First-principles data

Task: estimate the r2SCAN+rVV10 result for BaZnTiSe4 [P4/nbm, #125].
Answer: shear modulus 17.6 GPa, Young's modulus 44.5 GPa, Poisson ratio 0.27, density 4.62 g/cm³, hydrostatic bulk modulus 31.4 GPa and universal anisotropy index 0.26

Q: What does r2SCAN meta-GGA give for Rb2ScNp3O12 [R-3m, #166]?
A: The net moment is 0.00 μB per atom.